compound & symmetry & case & functional & remark & E − E(Cc ordering) [meV atom⁻¹] \\
\hline
MgHg2S3 & Cm & Cm order & r2SCAN0 & doubtful: it includes the strain energy of another functional's geometry & 2.558 \\
Ni$_{2}$GaS$_{3}$ & Cm, No. 8 & Cm order & WC & doubtful: it includes the strain energy of another functional's geometry & -31.38 \\